Task: estimate the DFT-PBEsol result for V6WMo (P4/mmm).
Answer: lowest optical phonon at the zone centre (negative if imaginary) 127.8 cm⁻¹, resistivity from phonons at 300 K (in the basal plane) 13.96 μΩ cm, resistivity from phonons at 300 K (along c) 14.02 μΩ cm, electron-phonon coupling constant λ 0.795 and electrons' mean free path at 300 K 3.455 nm